When tetragonal W4Ag (I4/mmm, #139) is calculated with MACE-MPA-0 (machine-learned potential), the Voigt–Reuss–Hill shear modulus is 79.65 GPa, the Hill Young's modulus E_H is 213.4 GPa, the elastic stiffness c11 is 310.5 GPa, the elastic stiffness c12 is 203.1 GPa, the elastic stiffness c13 is 169.8 GPa and the elastic stiffness c33 is 295.2 GPa.